{"formula": "beta-MgPd3", "xc": "GGA-PBEsol", "length of lattice vector a [Å]": 3.909, "density ρ [g/cm3]": 9.555, "mean distance to the closest neighbouring atom [Å]": 2.764, "shortest interatomic distance [Å]": 2.764}